Computed values

Ba2Ca3Bi2O2 (P-4m2); PBEsol (remark: doubtful: the cell and its end members may not have kept one structure); energy of mixing from Ba5Bi2O2 and Ca5Bi2O2 in the P4/mmm structure: 55.51 meV/atom